Computed values

We ran r²SCAN on Sc5Ru3 (space group P63/mcm) and found that its energy of formation is -0.45 eV/atom.
When Y2Fe2C3 (space group C2/m) is calculated with r²SCAN, the energy of formation is -0.21 eV/atom.
When HfZrGe (space group I4/mmm) is calculated with r²SCAN, the energy of formation is -0.68 eV/atom.
We ran r2SCAN+rVV10 on BeSiSb2 (space group I-42d) and found that its energy of formation is 0.04 eV/atom.
We ran r²SCAN on Cm2Ti2O5S2 (space group I4/mmm) and found that its energy of formation is -3.10 eV/atom.
We ran r²SCAN on Ca3AuSn3 (space group C2/m) and found that its energy of formation is -0.77 eV/atom.
We ran r2SCAN+U+rVV10 on CuCdCl4·4H2O (space group P-1) and found that its energy of formation is -1.09 eV/atom.
We ran r²SCAN on NbIr3In2 (space group P4/mmm) and found that its energy of formation is -0.32 eV/atom.
We ran r2SCAN+rVV10 on Ba2Pd2Bi (space group C2/c) and found that its energy of formation is -0.76 eV/atom.
We ran r²SCAN on BaY2Rh9 (space group R-3m) and found that its energy of formation is -0.42 eV/atom.
We ran r²SCAN on MgGa2O4 (space group Cm) and found that its energy of formation is -2.38 eV/atom.
When SrZnF4 (space group P21/c) is calculated with r²SCAN, the energy of formation is -3.36 eV/atom.
When Ca2CoRhN2 (space group Pmmm) is calculated with r²SCAN, the energy of formation is -0.71 eV/atom.
We ran r2SCAN+rVV10 on NaOsBr5 (space group C2/c) and found that its energy of formation is -0.61 eV/atom.
When K2Ga2As2O7 (space group P-3m1) is calculated with r²SCAN, the energy of formation is -1.85 eV/atom.
When Mg2IrAg2 (space group I4/mmm) is calculated with r²SCAN, the energy of formation is -0.25 eV/atom.
When C6H4N2Se (space group P21/c) is calculated with r2SCAN+rVV10, the energy of formation is 0.18 eV/atom.
We ran r²SCAN on ZrTi2AuO (space group P4/mmm) and found that its energy of formation is -1.40 eV/atom.
We ran r²SCAN on Pd2Zn (space group Pnma) and found that its energy of formation is -0.48 eV/atom.
We ran r2SCAN+rVV10 on BiBrCl2 (space group Cm) and found that its energy of formation is -1.07 eV/atom.
When MnRuSn4 (space group I422) is calculated with r²SCAN, the energy of formation is -0.07 eV/atom.
When La2CoPdN (space group P4/mmm) is calculated with r²SCAN, the energy of formation is -0.84 eV/atom.
We ran r2SCAN+rVV10 on Ca4As2Te (space group Fd-3m) and found that its energy of formation is -1.44 eV/atom.
We ran r2SCAN+rVV10 on Rb3YAs2S8 (space group P21) and found that its energy of formation is -1.10 eV/atom.
When BaAg4 (space group Fmmm) is calculated with r²SCAN, the energy of formation is -0.15 eV/atom.
When Rb2AgBiCl6 (space group I4/m) is calculated with r2SCAN+rVV10, the energy of formation is -1.60 eV/atom.
When Tl2AuBr5 (space group C2/m) is calculated with r2SCAN+rVV10, the energy of formation is -0.58 eV/atom.
We ran r²SCAN on Ca2Pd3AuIn2 (space group P3m1) and found that its energy of formation is -0.71 eV/atom.
When Na2Sc2HfSe6 (space group C2/m) is calculated with r2SCAN+rVV10, the energy of formation is -1.76 eV/atom.
We ran r²SCAN on Ba2CdIrO6 (space group Fm-3m) and found that its energy of formation is -1.94 eV/atom.
When YSbOSe2 (space group P4/nmm) is calculated with r2SCAN+rVV10, the energy of formation is -1.85 eV/atom.
We ran r2SCAN+rVV10 on Rb2AgCuBr4Cl2 (space group I4/mmm) and found that its energy of formation is -1.17 eV/atom.